PBEsol predicts that Bi substituting for Al at the Σ7 (321)[-111] symmetric tilt grain boundary in fcc Al (one Bi atom per 0.30 nm² of boundary, pulled along its normal at 0 K with the lateral lattice held, 52-site bicrystal 4.9 Å across at its narrowest with boundaries 14 Å apart, strain counted from the clean bicrystal's length, tension positive) (remark: a rearranged structure's, as it has already given way in part) has a normal stress (at 15% strain) of 6.3 GPa, a normal stress (at 18% strain) of 7.1 GPa, a normal stress (at 21% strain) of 7.4 GPa, a normal stress (at 24% strain) of 8.0 GPa, a normal stress (at 25.5% strain) of 8.1 GPa and a normal stress (at 26.25% strain) of 8.1 GPa.